First-principles data

According to transition-state theory on optB88-vdW//r2SCAN+rVV10 (no better than guessing on published processes), the initial uptake of bis(cyclopentadienyl)dihydridomolybdenum with no inhibitor on clean (0001) surface of ruthenium in comparison with amorphous SiO2 bearing 4.1 OH per square nanometer (precursor at 10 Pa) (remark: r2SCAN+rVV10 missed its lab check on sticking probabilities; first steps on ideal surfaces, not a film's selectivity; one patch of a glass that a learned potential made; the slab has a lower form; this approach missed its lab check on selectivity; uptake on Ru(0001) may be too high; uptake on SiO2 may be too high) has a log10 of the Ru(0001)/SiO2 uptake rate ratio at 350 °C of 3.4.